DFT results

Compound  Symmetry  Functional  Calculated smallest direct gap [eV]
MgAl2SnO6  No. 164  PBE0  2.464